DFT (PBEsol) gives BaSrAu10 (space group P6/mmm) (+1.6% uniaxial strain along [0001]) (remark: doubtful: the k-mesh, or the interpolation on it, may be too coarse) an elastic strain energy of 2.103 meV/atom and a uniaxial stress (tension positive) of 2.139 GPa.
SevenNet-0 (machine-learned potential) gives SrVBi2 (space group I4/mmm) a Voigt–Reuss–Hill shear modulus of 15.85 GPa, a VRH Young's modulus of 42.21 GPa, an elastic stiffness coefficient c11 of 61.83 GPa, an elastic stiffness coefficient c12 of 38.60 GPa, an elastic stiffness coefficient c13 of 28.85 GPa and an elastic stiffness coefficient c33 of 60.38 GPa.